DFT results

crystal  symmetry  case  method  remark  result
clean Ir(111) surface  -  F atom (in F5W; bonded to W; F-W 1.89 Å) of the adsorbed product of the step WF6 → WF5* + F*, adsorbed at a surface density of 0.98 × 10¹⁴ per cm²  r²SCAN ΔSCF on r²SCAN+rVV10 geometries  not checked against measurements; the product may have lower forms; a charge-transfer final state, so the main line may lie higher  F 1s BE shift (after adding the work function of the surface without adsorbates, reference: F attached to W in WF₆ vapor) -4.69 eV; electronic relaxation part of the work-function-corrected fluorine 1s XPS shift vs. F attached to W in WF₆ vapour (Φ of the adsorbate-free surface added) -2.70 eV
CaF2  Fm-3m  La on Ca's site next to a vacancy of Ca, charge -1, atom: F with 3 Ca at 2.24 to 2.25 Å, 2.6 Å from the defect  PBEsol ΔSCF on r²SCAN geometries  such values missed their lab check, which had only other elements  F 1s core-electron binding energy shift (ΔCEBE) relative to the pristine lattice -1.14 eV
clean Al(111) surface  -  F atom (bonded to Mo; F-Mo 1.85 Å) of intact adsorbed MoF6, adsorbed at a surface density of 0.91 × 10¹⁴ per cm²  RPBE ΔSCF on r²SCAN+rVV10 geometries  not checked against measurements; at best metastable, as a reacted form is lower  F 1s BE shift (after adding the work function of the surface without adsorbates, reference: F attached to Mo in MoF₆ vapor) -4.95 eV
clean Co(0001) surface  -  F atom (in F2S; bonded to S; one of 2 alike) of reacted SF4 (split into F2S (on Co) and 2 × F (on Co)), adsorbed at a surface density of 1.19 × 10¹⁴ per cm²  r²SCAN ΔSCF on r²SCAN+rVV10 geometries  not checked against measurements; other products may be lower  ΔE_B(F 1s) + Φ(adsorbate-free surface), relative to the average over 4 F bonded to S in gaseous SF₄ -4.52 eV; initial-state part of the F 1s shift (relative to F bonded to S in gaseous SF4, a mean over 4 such atoms, after adding the adsorbate-free surface's work function) -0.73 eV; final-state (screening) part of the F 1s shift (relative to F bonded to S in gaseous SF4, a mean over 4 such atoms, after adding the adsorbate-free surface's work function) -3.79 eV
TiO₂(001) (anatase, hydroxylated, terminal OH at 4.7 nm⁻²)  -  F atom (bonded to Hf, and to Ti of the surface; one of 3 alike) of intact adsorbed HfF4, adsorbed at a surface density of 0.78 × 10¹⁴ per cm²  PBEsol ΔSCF on r²SCAN+rVV10 geometries  not checked against measurements; the real surface's full reconstruction is left out  F 1s binding energy minus that of F bonded to Hf in gaseous HfF₄ -2.31 eV
2H-MoS₂  P6₃/mmc  F_S–O_S, 2H polytype, at the measured lattice, charge -1, atom: F with 2 Mo at 2.14 Å and 1 O at 2.55 Å, part of the defect  PBEsol ΔSCF on r²SCAN geometries  such values missed their lab check, which had only other elements  F 1s core-level shift with respect to F_S in the -1 charge state 0.38 eV
ZrO₂(-111) (monoclinic, hydroxylated, bridging OH at 4.5 nm⁻²)  -  F atom (bonded to Cl; accepting an H bond from O) of intact adsorbed ClF3, adsorbed at a surface density of 0.75 × 10¹⁴ per cm²  HSE06 ΔSCF on r²SCAN+rVV10 geometries  not checked against measurements; at best metastable, as a reacted form is lower; less sure, as electrons probably drifted into a level that the hole pulls down  F 1s core-level shift relative to F bonded to Cl in gas-phase ClF₃ (heavy-atom neighbor at 1.71 Å) -2.20 eV
clean Pt(111) surface  -  F atom (bonded to Pt of the surface) of adsorbed atomic F, adsorbed at a surface density of 0.94 × 10¹⁴ per cm²  PBEsol ΔSCF on r²SCAN+rVV10 geometries  not checked against measurements  F 1s BE shift (after adding the work function of the surface without adsorbates, reference: F attached to H in HF vapor) -6.97 eV
rhombohedral LaAlO₃  -  Ca_La–F_O, charge 0, atom: F with 2 Al at 2.01 to 2.02 Å, 1 Ca at 2.51 Å and 3 La at 2.75 to 3.02 Å, part of the defect  PBEsol ΔSCF on r²SCAN geometries  such values missed their lab check, which had only other elements  F 1s core-level shift with respect to F_O in the +1 charge state -0.27 eV
hydroxylated wurtzite-phase ZnO(10-10) carrying 3.0 terminal and 3.0 bridging OH with 3.0 co-adsorbed H₂O per nm²  -  F atom (in F5W; bonded to W; accepting an H bond from O; one of 4 alike) of the adsorbed product of the step O-H* + WF6 → O-WF5* + HF, adsorbed at a surface density of 0.75 × 10¹⁴ per cm²  PBEsol ΔSCF on r²SCAN+rVV10 geometries  not checked against measurements; the product may have lower forms; less sure, as electrons probably drifted into a level that the hole pulls down  F 1s binding energy minus that of F bonded to W in gaseous WF₆ -2.73 eV
bare β-Si3N4(0001)  -  F atom (in C2F3; bonded to C; F-C 1.31 Å) of reacted hexafluorobutadiene (split into C2F3 (on N and Si), C2F2 (on N and Si) and F (on Si)), coverage 0.67 per nm²  HSE06 ΔSCF on r²SCAN+rVV10 geometries  not checked against measurements; the surface is metastable, as it has a lower form; other products may be lower; less sure, as electrons probably drifted into a level that the hole pulls down  E_B(F 1s) minus E_B of F bonded to C in gaseous C₄F₆ (F–C 1.35 Å) 0.03 eV
amorphous Si₂N₂O surface bearing 1.7 NH₂, 3.4 OH and 3.4 NH nm⁻²  -  F atom (in CF2; bonded to C; one of 2 alike) of reacted CF2 (inserted into a surface Si-N bond), adsorbed at a surface density of 0.85 × 10¹⁴ per cm²  r²SCAN ΔSCF on r²SCAN+rVV10 geometries  not checked against measurements; one small patch, and a learned potential made the glass; the surface is metastable, as it has a lower form; other products may be lower  F 1s binding energy minus that of F bonded to C in gaseous CF₂ -4.33 eV; initial-state contribution to the F 1s core-level shift relative to F bonded to C in gas-phase CF₂ -2.30 eV; F 1s core-level shift minus its initial-state part, relative to F bonded to C in gas-phase CF₂ -2.03 eV
bare h-La₂O₃(0001)  -  F atom (bonded to 2 La of the surface) of reacted ClF3 (split into ClF (on La) and 2 × F (on La)), adsorbed at a surface density of 0.83 × 10¹⁴ per cm²  PBEsol ΔSCF on r²SCAN+rVV10 geometries  not checked against measurements; other products may be lower; a little less sure, as it converged slowly  core-level F 1s binding-energy shift relative to F bonded to Cl in gaseous ClF₃, a mean over 3 such atoms -4.50 eV
clean monoclinic HfO₂(-111) surface  -  F atom (bonded to Hf of the surface) of reacted TaF5 (split into F4Ta (on Hf and O) and F (on Hf)), adsorbed at a surface density of 0.76 × 10¹⁴ per cm²  r²SCAN ΔSCF on r²SCAN+rVV10 geometries  not checked against measurements; other products may be lower  core-level F 1s binding-energy shift relative to F bonded to Ta in gaseous TaF₅, a mean over 5 such atoms -3.91 eV; ΔBE_i(F 1s) vs. gas-phase TaF₅ (F bonded to Ta), mean over 5 such atoms -2.37 eV; final-state (screening) contribution to the F 1s binding-energy shift relative to F bonded to Ta in gaseous TaF₅, averaged over 5 such atoms -1.54 eV
pristine bixbyite-type In₂O₃(111)  -  F atom (in FXe; bonded to Xe) of reacted XeF2 (split into FXe (on O) and F (on In)), adsorbed at a surface density of 0.56 × 10¹⁴ per cm²  HSE06 ΔSCF on r²SCAN+rVV10 geometries  not checked against measurements; other products may be lower; less sure, as electrons probably drifted into a level that the hole pulls down; a charge-transfer final state, so the main line may lie higher  F 1s binding energy minus that of F bonded to Xe in gaseous XeF₂ -2.53 eV
4H-SiC  P63mc  F on C's site next to Si on C's site, 4H polytype, charge +1, on the C site with 4 Si at 1.89 Å, atom: F with 2 Si at 1.79 to 1.80 Å, part of the defect  r²SCAN ΔSCF  such values missed their lab check, which had only other elements  F 1s core-level shift with respect to F_C in the +1 charge state 0.05 eV; initial-state contribution to the F 1s core-level shift relative to substitutional F on the C site in charge state +1 0.03 eV; final-state relaxation contribution to the F 1s BE shift (reference: F on the C sublattice at charge +1) 0.02 eV